{"compound": "InCu2ScO4", "space_group": "#10", "system": "neutral native O interstitial (O_i), 32-atom cell, from the pure elements", "method": "MACE-MPA-0 (machine-learned potential)", "formation energy [eV]": -0.42}
{"compound": "PaSO", "space_group": "#216", "system": "P substitutional on S (PS), 1 in 8", "method": "r2SCAN+SOC", "substitution energy [eV]": 1.43}